First-principles data

Calculations on LaYSe2 in P4/mmm, tetragonal with DFT-LDA yield an electronic density of states near the Fermi level (within about 0.4 eV) of 0.515 states/eV per atom, a maximum phonon frequency at Γ (simulation cell) of 217.4 cm^-1 and an energy relative to the composition-weighted average of LaSe and YSe in their Fm-3m forms of 41.44 meV/atom.

Calculations on In2AlN2P in Cm with GGA-PBEsol yield a volume of 16.8 Å³/atom.

With LAK, we obtain for a tungsten-for-niobium substitution in TaNbCoAl in F-43m, cubic (on 1 of 8 sublattice sites) an electronic density of states near the Fermi level (within about 0.4 eV) of 0.633 states/eV per atom, a spin polarization P close to the Fermi level of -25.32 %, a total spin moment ms of the cell of 23.32 μB and a max. atomic spin moment ms of 1.581 μB.

Calculations on FeSi-type cobalt monosilicide(001) surface (6.6 Å slab) with GGA-PBEsol yield an average nearest-neighbor distance of 2.283 Å, a z_max − z_min of the slab's atomic positions of 5.072 Å and a separation of the closest pair of atoms of 2.265 Å.

Calculations on a neutral vacant indium site (site 6 of 6) in In6P5Sb in P1, triclinic (36-site supercell) with rev-vdW-DF2 yield a computed gap between the highest occupied and lowest unoccupied levels of 0.000 eV.

Calculations on GeSc2Se2Te2(010) surface in Imm2, orthorhombic (8.6 Å slab) with DFT-LDA yield a valence band maximum below the vacuum level of 4.96 eV.

With HSE06@PBE, we obtain for BeMgO2 in P3m1, trigonal a computed widest band gap in the vicinity of the Fermi level of 6.136 eV and a computed gap between the highest occupied and lowest unoccupied levels of 6.136 eV.

Calculations on MnSe2 in Pa-3 with DFT-LDA (remark: not the ground state) yield an electronic density of states near the Fermi level (within about 0.4 eV) of 0.838 states/eV per atom, a spin polarization P close to the Fermi level of -86.48 % and a max. atomic spin moment ms of 1.194 μB. Experimentally, MnSe2 (cubic, Pa-3) has an ordered moment of 5 μB (for Mn, 4.2 K).

With PBE+D3(BJ), we obtain for silicon(IV) selenide in Ibam, orthorhombic a computed bandgap of 1.48 eV. In the lab, SiSe2 (phase not stated) shows a band gap of 2.4 eV.

With MACE-MPA-0+D3(BJ) (machine-learned potential), we obtain for Al4In4Te2Se3S3 in P3m1, trigonal a formation energy per atom of -0.51 eV per atom.

With DFT-LDA, we obtain for hexagonal close-packed elemental ruthenium(10-10) surface (7.0 Å slab) an electronic density of states near the Fermi level (within about 0.2 eV) of 1.391 states/eV per atom.

With GGA-PBE, we obtain for LiNiP(100) surface in P4/nmm, tetragonal (9.3 Å slab) an average nearest-neighbor distance of 2.335 Å, a z_max − z_min of the slab's atomic positions of 7.675 Å and a separation of the closest pair of atoms of 2.141 Å.